{"compound": "neutral Rh atom interacting with a neutral Bi atom in vacuum", "system": "unrestricted formalism, lowest electronic state obtained", "method": "scalar-relativistic LDA", "remark": "unlike r2SCAN's", "net number of unpaired electrons at 0.5 Å": 0.00, "net number of unpaired electrons at 1.5 Å": 0.00, "net number of unpaired electrons at 2.4 Å": 0.00}
{"compound": "free-standing 2H-WSe2 monolayer with an adsorbed Ni atom", "method": "dielectric-dependent range-separated hybrid r2SCAN", "remark": "a further charge may be stable", "q_max (stable charge states) [e]": 1, "most negative stable charge state [e]": 0.00}
{"compound": "bare Ir(111) surface", "system": "reaction Cu(acac)2 → Cu(acac)* + acac* (dissociative adsorption), 1.02 nm² surface cell", "method": "RPBE//r2SCAN+rVV10", "remark": "not checked against measurements", "reaction energy from separated reactants to product [eV]": -0.12}
{"compound": "reaction Pb(OH)(g) → Pb(g) + OH(g)", "method": "r2SCAN-D4//ωB97X-D3(BJ)", "remark": "not checked against measurements; an atom's spin-orbit lowering may be too small", "bond dissociation energy D_0 [eV]": 2.84}
{"compound": "decomposition of *HCOOH to *HCO and *OH on CH2CHCH2-modified Rh(111) (CH2CHCH2 coverage 3.0 nm⁻²)", "system": "surface cell area 1.01 nm²", "method": "RPBE//rev-vdW-DF2", "reverse activation barrier from the separately adsorbed products [eV]": 0.29, "change in transition-state energy from the clean surface, with both energies relative to the gas [eV]": 0.35}
{"compound": "the gas-phase dissociative ionization e⁻ + WCl5(NH2) → WCl4(NH2) + Cl⁺ + 2 e⁻", "method": "B2GP-PLYP-D3(BJ)//ωB97X-D3(BJ)", "remark": "not checked against measurements", "thermochemical threshold at 0 K [eV]": 15.00}
{"compound": "unsupported (001) thin film of I41/amd anatase TiO2 with a thickness of 6 metal-atom layers", "system": "bare slab subjected to a biaxial strain of +2%", "method": "r2SCAN+rVV10", "remark": "the same calculation in HSE06 missed its lab check; the k-mesh can miss a band edge", "mean bulk-based ionization potential (IP) of the top and bottom surfaces [eV]": 7.07}
{"compound": "Lu2Pd2In", "space_group": "P4/mbm", "system": "r2SCAN structure", "method": "DFT-r2SCAN", "ρ₀λ product along a (constant mean free path approximation) [×10⁻¹⁶ Ω m²]": 23.2, "ρλ along the c axis at constant λ [×10⁻¹⁶ Ω m²]": 14.9, "ρλ product (constant mean free path, from the direction-averaged conductivity) [×10⁻¹⁶ Ω m²]": 19.5}
{"compound": "reaction Al(N(CH3)2)* → Al* + N(CH3)2* on Al/Ni-terminated NiAl(110) precovered with 6.4 O per nm²", "system": "surface cell area 0.94 nm²", "method": "rev-vdW-DF2", "remark": "this method puts whole depositions too far uphill; the search may have missed a lower arrangement of the layer", "surface reaction energy ΔE, each adsorbate in its own cell [eV]": 0.74}
{"compound": "SiO2 on 4H-SiC(0001) and (000-1)", "system": "Si atom (bonded to 4 C at 1.78 to 1.89 Å; 2.6 Å from the defect's centre; 3.6 Å into the 4H-SiC from the interface at the C face (000-1) of 4H-SiC) at interstitial C (charge 0; spin moment 2 μB; 6.1 Å into the 4H-SiC from the interface at the C face (000-1) of 4H-SiC) in a stack", "method": "PBEsol ΔSCF on HSE06 geometries", "remark": "atoms' shifts narrowly missed their lab check; one small model of the interface; the frozen core made Si's shifts 12% too large in test molecules", "initial-state component of the Si 2p CLS vs. the same atom in the defect-free cell [eV]": -0.42, "contribution of final-state screening to the silicon 2p XPS shift compared with the same atom without the defect [eV]": -0.03}
{"compound": "bare Mo(110) surface", "system": "reaction SiMe3Cl → C3H8ClSi* + H* (by C-H scission; SiMe3Cl = chlorotrimethylsilane), 1.12 nm² supercell", "method": "rev-vdW-DF2//r2SCAN+rVV10", "remark": "not checked against measurements", "E(adsorbed products) − E(separated reactants), with the surface annealed [eV]": -1.51}
{"compound": "gas-phase dissociative electron attachment e⁻ + SiEtCl3 → SiEtCl2 + Cl⁻", "method": "PBE0-D3(BJ)//ωB97X-D3(BJ)", "remark": "not checked against measurements", "thermochemical threshold at 0 K [eV]": 1.17}
{"compound": "gas-phase dissociative ionization e⁻ + MnMe(CO)4 → MnMe(CO)3 + CO⁺ + 2 e⁻", "method": "ωB97M-V//ωB97X-D3(BJ)", "remark": "not checked against measurements; a ground state's spin is unsure", "thermochemical threshold at 0 K [eV]": 15.46}
{"compound": "Cu2O(100) with 5.6 bridging OH per nm² (a model of copper's native oxide)", "system": "reaction C4H10O3P* + H2O → BuPO3H2 + OH* at a full inhibitor layer of butylphosphonic acid (bound by BuPO3H2 + OH* → PC4H10O3* + H2O; 5.6 per nm²), 1.43 nm² cell, gas at 10 Pa", "method": "transition-state theory on rev-vdW-DF2//r2SCAN+rVV10", "remark": "r2SCAN+rVV10 missed its lab check on layers' densities and losses; a higher saddle may lie on the way", "Arrhenius activation energy of the surface reaction starting from the adsorbed state at 250 °C [eV]": 1.29, "log10 k_fwd (k_fwd in s⁻¹, adsorbed reactant) at 250 °C": -2.7, "log10 of the reverse rate constant in s⁻¹ at 250 °C": 9.3, "log10 of the reactive sticking coefficient at 250 °C": -16.0}
{"compound": "monoclinic HfO2", "space_group": "P21/c", "system": "S on O's site, on the O site with 3 Hf neighbours at a mean 2.08 Å, net spin 0 μB at charge +6 and 1 μB at charge +5, in a metastable form at charge +5", "method": "DD-r2SCAN", "remark": "it has rearranged away from the named sites; the same atoms are lower as another defect; one charge is never the lowest (negative U); an unsure charge correction", "mass-weighted atomic displacement between the relaxed +6 and +5 charge states [amu^½ Å]": 4.00, "largest atomic displacement between the +6 and +5 charge states [Å]": 0.40}
{"compound": "4H-SiC", "space_group": "P63mc", "system": "Ti interstitial, 4H polytype, charge 0, spin 1, about Cs symmetry, nucleus: C with 4 Si at 1.80 to 1.97 Å and 1 Ti at 2.14 Å, 2.14 Å from the atom with the most spin, mean of 2 alike", "method": "DD-PBE0 on HSE06 geometries", "remark": "the ground state is unsure", "isotropic ¹³C hyperfine coupling constant [MHz]": -0.09, "¹³C anisotropic hyperfine parameter b (A∥ = a + 2b) [MHz]": 2.35, "net unpaired spin inside the atomic Voronoi polyhedron [electrons]": 0.083}
{"compound": "a-Si3N4", "system": "reaction Si-N + HF → Si-F + H-N of one molecule with one Si-N bond, before reaction, with the molecule by one 1.66 Å bond chosen for a low TS, which joins the attacked Si (4 N neighbours) and the leaving N (3 Si neighbours, at 113° and 121° to the bond)", "method": "r2SCAN+rVV10", "remark": "a learned potential made the glass", "Si(attacked)–N(leaving) distance [Å]": 1.66, "Si–F_mol distance at the attacked Si [Å]": 2.31, "distance d(F–H) between the molecule's F and the H being transferred [Å]": 0.98, "N···H distance (leaving atom to transferred atom) [Å]": 2.41}
{"compound": "Ti-terminated rock-salt TiN(111) / Al-terminated θ-CuAl2(110) junction", "system": "bottom-to-top order, 19:7 surface-cell match, maximum strain 1.4%, 10° twist between close-packed rows of successive crystals", "method": "PBEsol + Landauer transport", "remark": "the same calculation in r2SCAN missed its lab check on sharp joins of pure metals; an idealized interface; may not be converged", "RA product [fΩ m²]": 2.23, "⟨R⟩ for electrons incident from the bottom TiN [%]": 75.8, "averaged electron reflection probability from the overlying CuAl2 side [%]": 66.1, "Landauer conductance per unit area [×10¹⁵ S/m²]": 0.3184}
{"compound": "amorphous mixed oxide of indium, gallium and zinc in the atomic proportions 5:1:6", "system": "Zn atom (bonded to 4 O; 3.64 Å from the defect) at an O vacancy holding one H (charge -1; as H on metal; the missing O was bonded to 2 In and 2 Zn; nearest metals In at 1.6 Å, In at 1.9 Å, In at 2.5 Å, Zn at 2.5 Å and Zn at 2.8 Å)", "method": "LAK on r2SCAN geometries", "remark": "such values missed their lab check; a learned potential made the glass; it may ionize in a larger cell; metals trap two of the electrons, and in HSE06 such forms are almost never as stable as charge +1; includes a lasting rearrangement of the glass", "⁶⁷Zn quadrupolar coupling constant C_Q [MHz]": 14.4}
{"compound": "gaseous NEtMe2", "system": "name: ethyldimethylamine", "method": "binary-encounter-Bethe (BEB) theory on Hartree-Fock orbitals with an ωB97M-V threshold", "remark": "not checked against measurements", "total EI cross section (70 eV) [Å²]": 13.3, "total EI cross section (100 eV) [Å²]": 13.0, "total EI cross section (200 eV) [Å²]": 10.4, "total EI cross section (500 eV) [Å²]": 6.10, "total EI cross section (1000 eV) [Å²]": 3.70}
{"compound": "wurtzite GaN", "system": "complex of the H interstitial and a Ga vacancy defect, charge 0, spin 1, about Cs symmetry, nucleus: Ga with 4 N at 1.93 to 1.95 Å, 1.93 Å from the atom with the most spin, mean of 2 alike, the higher in isotropic coupling's size of 2 such", "method": "PBEsol on HSE06 geometries", "⁶⁹Ga quadrupole coupling constant [MHz]": 10.2, "net unpaired spin inside the atomic Voronoi polyhedron [electrons]": -0.001}
{"compound": "low quartz (SiO2)", "system": "complex of a Sn-for-Si substitution and a S-for-O substitution, charge state 0", "method": "DFT-r2SCAN", "remark": "such values missed their lab check", "O 1s XPS binding energy shift from the pristine host (initial-state approximation, one atom 2.4 Å away from the defect center) [eV]": -0.29, "O 1s XPS binding energy shift from the pristine host (initial-state approximation, one atom 2.5 Å away from the defect center) [eV]": -0.15, "Si 2p XPS binding energy shift from the pristine host (initial-state approximation, one atom 2.6 Å away from the defect center) [eV]": 0.09, "O 1s XPS binding energy shift from the pristine host (initial-state approximation, one atom 2.7 Å away from the defect center) [eV]": 0.04, "initial-state O 1s core-level binding-energy shift relative to the perfect crystal (single atom 3.2 Å from the defect center, lower value of the 2 inequivalent sites at that distance) [eV]": 0.05, "O 1s BE(defective) − BE(pristine), initial state only, single atom, higher-valued of 2 kinds of site at 3.2 Å from the defect centre [eV]": 0.17}
{"compound": "the reaction Si(CH3)2(OH)* → Si(CH3)(OH)* + CH3* on Ru(0001)", "method": "harmonic transition-state theory on r2SCAN+rVV10//rev-vdW-DF2", "remark": "the same calculation in rev-vdW-DF2 missed its lab check on barriers", "log10 of the rate constant of the forward reaction in s⁻¹ at 200 °C": 10.0, "log10 of the rate constant of the forward reaction in s⁻¹ at 300 °C": 10.5, "log10 of the rate constant of the forward reaction in s⁻¹ at 400 °C": 10.8, "log10 of the reverse rate constant in s⁻¹ at 300 °C, per site at unit coverages": 6.1}
{"compound": "skutterudite LaOs4As12", "system": "structure optimized with r2SCAN", "method": "r2SCAN + SOC + Boltzmann transport with a constant relaxation time", "remark": "the same calculation in r2SCAN missed its lab check on Hall coefficients for a constant mean free path", "low-field Hall coefficient R0 at T = 295 K [×10⁻¹⁰ m³/C]": 23.9}